Simulation summary

r²SCAN predicts that Nb on BeTe(110) has an interface energy of 0.349 J/m².
r²SCAN+rVV10 gives Nb (110) on top of ZrO$_{2}$ (100) (polar orthorhombic hafnia type) a spacing of 1.38 Å.
r²SCAN+rVV10 with HSE06 band edges predicts that monolayer GeSe on WSi2(110) (remark: this method failed a lab check: a barrier's change between two contacts, against spectra) has an electron barrier of 0.725 eV and a hole barrier of 1.14 eV.
HSE gives SrBeSi$_{2}$N$_{4}$ (No. 190) a theoretical least direct gap of 4.21 eV and a theoretical band gap with spin-orbit coupling of 4.20 eV.
r²SCAN+rVV10 predicts that Im-3m Mo(111) on P-3c1 Mg4Nb2O9(0001) has a shortest distance across of 2.12 Å and an interface dipole of 1.36 eV.
r²SCAN+rVV10 predicts that R3m Sb2TeSe2(0001) on F-43m ZnTe(110) has a work of separation of 0.195 J/m² and a shortest distance across of 3.66 Å.
r²SCAN+rVV10 gives a film of Au (111) on Ge (111), lattice match 3 a shortest distance across of 2.44 Å and an interface dipole of 0.198 eV.
r²SCAN+rVV10 with HSE06 band edges predicts that InSe (0001) (P6$_{3}$/mmc) deposited on BaI$_{2}$ (001) has a valence offset (film less substrate) of 0.0857 eV and a conduction offset (film less substrate) of -2.69 eV.
HSE06+SOC gives In0.5625Al0.0625Ga0.375As/In0.5625Al0.1875Ga0.25P on InP(001) an electron barrier from the first layer into the second of 0.593 eV, a hole barrier from the first layer into the second of 0.348 eV, a theoretical first layer's gap of 0.691 eV and a theoretical second layer's gap of 1.63 eV.
r²SCAN predicts that the (210) face of TiRhAs (No. 62) has a surface energy of 1.43 J/m2.
r²SCAN+rVV10 with HSE06 band edges predicts that SnO$_{2}$ (100) deposited on ZnWO$_{4}$ (010) has a valence offset (film less substrate) of 0.0146 eV and a conduction offset (film less substrate) of -1.48 eV.
r²SCAN+rVV10 predicts that Fm-3m NaCl(110) on Pnma LaRhO3(100) has a work of separation of 1.01 J/m², a shortest distance across of 2.11 Å and an interface dipole of -1.71 eV.
r²SCAN+rVV10 gives P63/mmc Pt2B(0001) on P63/mmc WSe2(0001) (remark: this method failed a lab check: work of separation) a work of separation of 0.750 J/m².
r²SCAN+rVV10 gives a film of PdCoO$_{2}$ (01-12) on monoclinic HfO$_{2}$ (11-1) a shortest distance across of 1.86 Å and an interface dipole of 0.0121 eV.
r²SCAN predicts that amorphous SiO2/HfO2 with an oxide layer of 75% W and 25% Al (remark: a learned potential made the glass) has an added thickness of 3.80 Å and an energy per cation from its crystalline oxide of 0.223 eV.
r²SCAN+rVV10 with HSE06 band edges predicts that P63/mmc Ti3AlC2(0001) on Fd-3m Si(100) (remark: this method failed a lab check: a barrier's change between two metals on one substrate) has an electron barrier of 0.519 eV and a hole barrier of 0.597 eV.